A chemically disordered alloy of V0.625Ge0.375O2 (P4_2/mnm, No. 136) was studied in r2SCAN+U, where its ΔEf equals -2.26 eV atom⁻¹.
Pd3LaS4 (Pm-3n, No. 223) was studied in r²SCAN, where its ΔEf equals -1.12 eV atom⁻¹.
Within r²SCAN, V2InO5 (Cmcm, No. 63) is found to have a ΔEf of -2.36 eV atom⁻¹.
Ba2CrNbO6 (P63/mmc) was studied in r2SCAN+U, where its ΔEf equals -3.10 eV atom⁻¹.